compound	symmetry	case	method	remark	formation energy [eV]
CuNa₅O₂Te	P4/mmm	neutral Cuᵢ, relative to the pure elements, supercell of 36 atoms	mBEEF	doubtful: it includes the strain energy of another functional's geometry	2.18
BiPd₆Zr	P4/mmm	neutral Pd_{Bi}, relative to the pure elements, supercell of 32 atoms	HSE06 hybrid DFT	doubtful: it includes the strain energy of another functional's geometry	0.39